First-principles data

We ran LAK on r2SCAN geometries on an O atom (bonded to 1 In and 2 Ga; 3.24 Å from the defect) at an O vacancy (charge 0; the missing O was bonded to 2 In and 2 Ga; nearest metals Ga at 1.8 Å, In at 1.9 Å, Ga at 2.4 Å, In at 2.6 Å and Ga at 3.4 Å) in underdense amorphous InGaZnO4 of density 5.53 g/cm³ (remark: such values missed their lab check; a learned potential made the glass) and found that its ¹⁷O C_Q is 5.53 MHz.